1. NiPtAgCuAl4 (space group Pmm2): PET-OMat-S (machine-learned potential) enthalpy of mixing ΔH_mix from the Pmm2 end members Pt2AgCuAl4 and Ni2AgCuAl4 12.79 meV atom⁻¹